First-principles data

* Ge2S3Se [Pm]: HSE06 computed E_gap 0.84 eV
* CoHf3Ru2 [P4/mmm]: r²SCAN computed E_gap 0.00 eV
* Re3S6Se2Sn [P3m1]: HSE06+D3(BJ) computed E_gap 0.00 eV
* MgPt2Si [I4/mmm]: PBEsol computed E_gap 0.00 eV
* SSeTe4Zr3 [P3m1], (0001) in-plane biaxial strain of +2%: HSE06 computed E_gap 0.00 eV
* FeMn2Ta3 [P4/mmm]: PBEsol+DMFT computed E_gap 0.00 eV
* AlPtCu4 [F-43m]: MS1 computed E_gap 0.00 eV
* NbO12Rb4Ta3 [Im-3m]: HSE06 computed E_gap 3.22 eV
* W3In [Pm-3n]: PBEsol+SOC computed E_gap 0.00 eV
* Ag2BaCaCd2 [P-3m1], at the lattice parameters of BaCaAu2Ag2: HSE06 computed E_gap 0.00 eV
* C4Ge2Si5Zr [P3m1]: PBEsol computed E_gap 0.00 eV
* Li3Zn [I4/mmm], at the lattice parameters of ZnAl3: HSE06 computed E_gap 0.00 eV
* CaMg5Se6 [C2/m], (100) in-plane biaxial strain of +0.5%: HSE06 computed E_gap 2.98 eV
* RbKScF5 [Pmmm], on the lattice of RbKAlF5: HISS+SOC computed E_gap 10.22 eV
* AgIrSc2 [Fm-3m], at the lattice parameters of Sc2IrCu: HSE06 computed E_gap 0.00 eV
* CaO8SnSrTi2 [Cm]: PBEsol computed E_gap 2.99 eV
* Ga3GdO6 [R3], uniaxially strained by -2.4% along [0001]: HSE06 computed E_gap 4.60 eV
* gahnite (Al2O4Zn), -3% equibiaxial strain in (110), other strain components zero: HSE06 computed E_gap 6.38 eV
* GaNbO4 [C2/m], (001) in-plane biaxial strain of +1.5%: r²SCAN computed E_gap 4.00 eV
* AsHSr [R3m]: HSE06 computed E_gap 1.34 eV
* Al2In3P3Sb2 [R3m], strained +1.5% in shear between [11-20] and [0001]: r²SCAN computed E_gap 0.00 eV
* O2Zr [Pbca], at the lattice parameters of SnO2: HISS computed E_gap 6.45 eV; vs measured: unstrained O2Zr (phase not stated): band gap = 5.8 eV
* Cu5SnSi [P4/mmm]: LDA computed E_gap 0.00 eV
* As2Li2MgZn [P-4m2], periodic 2/2 multilayer: GW (G0W0@HSE06) computed E_gap 1.96 eV